Simulation summary

| compound | space group | case | method | result |
|---|---|---|---|---|
| TaNb | Cmmm | constrained to the NbMo lattice | HSE | N(E) within ~0.2 eV of E_F 1.080 states/eV per atom; average band velocity magnitude at E_F 6.620 10⁵ m/s |
| Ru2LaZnGe2 | P4mm | constrained to the MgLaRu2Ge2 lattice | r²SCAN | N(E) within ~0.2 eV of E_F 0.368 states/eV per atom; direction-averaged Drude plasma frequency 2.917 eV; in-plane Drude plasma frequency 3.020 eV; Drude plasma energy ħω_p along the c axis 2.698 eV; direction-averaged ρλ 25.52 10⁻¹⁶ Ω m²; bulk resistivity × MFP, basal plane 23.02 10⁻¹⁶ Ω m² |
| stannite SnMnCu2Se4 | - | - | GGA-PBEsol | N(E) within ~0.2 eV of E_F 0.216 states/eV per atom; spin polarisation in the vicinity of the Fermi level 8.40 %; largest on-site spin moment 4.011 μB |
| Zn2Ti3Si | P4/mmm | - | r²SCAN | N(E) within ~0.2 eV of E_F 0.819 states/eV per atom; direction-averaged Drude plasma frequency 4.325 eV; in-plane Drude plasma frequency 5.007 eV; Drude plasma energy ħω_p along the c axis 2.445 eV; direction-averaged ρλ 10.48 10⁻¹⁶ Ω m²; bulk resistivity × MFP, basal plane 7.707 10⁻¹⁶ Ω m² |